α-cristobalite SiO2(101) with 4.9 single silanols per nm², gain peak (mostly the antisymmetric N-C stretch of CH3 bonded to N) in the infrared difference spectrum (after less before, reacting groups only, field normal to the surface, 20 cm-1 line width) of the step O-H* + Mo(NMe2)4 → O-Mo(NMe2)3* + HNMe2, 1.6 nm² cell | r²SCAN+rVV10 (remark: such values missed their lab check in r2SCAN+rVV10; the product may have lower forms) | harmonic vibrational wavenumber ν̃: 1167 cm⁻¹